pristine Al(111), ordered monolayer of the thiol C11H24S (R-SH → RS* + ½ H2, R = undecyl), 4.84 molecules/nm², 1 per cell by rev-vdW-DF2 (remark: not checked against measurements) => bare-substrate work function 4.32 eV
pristine Ag(111), ordered monolayer of the thiol C11H25NS (R-SH → RS* + ½ H2, R = 11-aminoundecyl), 3.97 molecules/nm², 2 per cell by BEEF-vdW on rev-vdW-DF2 geometries (remark: not checked against measurements) => bare-substrate work function 4.67 eV
pristine Ti(0001), ordered monolayer of the thiol C4H10S (R-SH → RS* + ½ H2, R = butyl), 4.49 molecules/nm², 1 per cell by optB88-vdW on rev-vdW-DF2 geometries (remark: not checked against measurements; r2SCAN+rVV10's magnetism here may be an artefact; noisy by about 0.05 eV) => bare-substrate work function 4.58 eV
bare Au(111), ordered monolayer of the thiol C11H24OS (R-SH → RS* + ½ H2, R = 11-hydroxyundecyl), 5.49 molecules per nm², 2 per cell by optB88-vdW on rev-vdW-DF2 geometries (remark: not checked against measurements; noisy by about 0.05 eV; without the herringbone reconstruction) => bare-substrate work function 5.49 eV
bare RuO2(110), ordered monolayer of the thiol C8H18S (R-SH → RS* + H*, R = octyl, H* on a surface anion), 3.4 molecules per nm², 2 per cell by optB88-vdW on rev-vdW-DF2 geometries (remark: not checked against measurements; r2SCAN+rVV10's magnetism here may be an artefact; noisy by about 0.05 eV) => bare-substrate work function 5.76 eV
uncoated beta-Mo$_2$N(001), ordered monolayer of the thiol C18H38S (R-SH → RS* + ½ H2, R = octadecyl), 5.54 molecules/nm², 1 per cell by r2SCAN+rVV10 on rev-vdW-DF2 geometries (remark: not checked against measurements; r2SCAN+rVV10's magnetism here may be an artefact) => bare-substrate work function 3.81 eV